First-principles data

| compound | case | method | remark | result |
|---|---|---|---|---|
| neon–krypton neutral-atom pair in isolation | lowest electronic state found, relative to the separate atoms | scalar-relativistic PBE0 | the same calculation in r2SCAN missed its lab check on noble gases' repulsion below 80 eV | pair potential V(r) at r = 0.45 Å 1009.0 eV; pair potential V(r) at r = 0.5 Å 755.4 eV; pair potential V(r) at r = 0.6 Å 445.3 eV; pair potential V(r) at r = 0.7 Å 264.3 eV; pair potential V(r) at r = 0.8 Å 158.7 eV; pair potential V(r) at r = 0.9 Å 98.82 eV |
| gallium–indium neutral-atom pair in isolation | lowest electronic state found, relative to the separate atoms | scalar-relativistic Hartree-Fock | not checked against measurements | pair potential V(r) at r = 0.7 Å 711.1 eV; pair potential V(r) at r = 0.8 Å 440.7 eV; pair potential V(r) at r = 0.9 Å 281.4 eV; pair potential V(r) at r = 1 Å 176.0 eV; pair potential V(r) at r = 1.1 Å 110.1 eV; pair potential V(r) at r = 1.2 Å 69.81 eV |